With PBEsol, we obtain for Be₂CuScTe₄ in I4̄2m a C13 of 48.09 GPa, a C33 of 91.05 GPa, a C44 of 16.33 GPa, a νH of 0.363, a longitudinal sound velocity vl (polycrystalline) of 3.841 km/s and a polycrystalline transverse sound velocity of 1.779 km/s.
Calculations on Sn₂Ge₃S₂Te₃ in Cm with PBEsol yield a hole effective mass (harmonic mean over directions) of 0.066 mₑ, a polycrystalline shear modulus in the Voigt-Reuss-Hill approximation of 23.32 GPa, a Young's modulus E in the Hill approximation of 59.25 GPa, a νH of 0.271 and a longitudinal sound velocity vl (polycrystalline) of 3.536 km/s.
With PET-OMat-S (machine-learned potential), we obtain for Eu₂Rh₄AsP₃ in Amm2 an incompressibility of 81 GPa.
With SevenNet-0 (machine-learned potential), we obtain for Ti₄ZnC₂S in P6̄m2 a cell volume per atom of 13.3 Å3/atom.
With r²SCAN+rVV10, we obtain for LiTiRhPb in F4̄3m (pressurized to 10 GPa) a cell volume per atom of 14.9 Å3/atom.
Calculations on ScNiGa in P63/mmc with PBEsol yield a lowest ω_opt(Γ) (< 0 if imaginary) of 88.78 cm-1.
With rSCAN, we obtain for B₄PBiSb₂ in R3m a calculated bandgap energy of 0.36 eV.
Calculations on As₂S₃ in C2/m (constrained to the As₂Se₃ lattice) with HSE06+D3(BJ) yield a calculated min. direct gap of 1.370 eV. Experiment gives unstrained As2S3 (phase not stated) a smallest direct gap of 2.9 eV (single crystal, 10 K, strong direct-transition edge, optical absorption).